{"compound": "rhombohedral Ag₃AuSeTe", "space_group": "R3, #146", "method": "optB88-vdW", "remark": "doubtful: it includes the strain energy of another functional's geometry", "energy of mixing from Ag3AuSe2 and Ag3AuTe2 in the R32 structure [meV/atom]": -1.734}